Simulation summary

Crystal	Symmetry	System	Functional	Result
MoSeTe	Pmn21	As substituting for Te (site 1 of 2), 12.5% As	MS2	density of states within about 0.4 eV of the Fermi level 0.314 states/eV per atom
HfGeO4	I41/a	Al substituting for Ge, 1 in 4	PBEsol	lattice constant a 4.849 Å; lattice constant c 10.39 Å; mean distance from the doped site to its 4 nearest neighbours 1.802 Å; change in volume per atom -0.139 %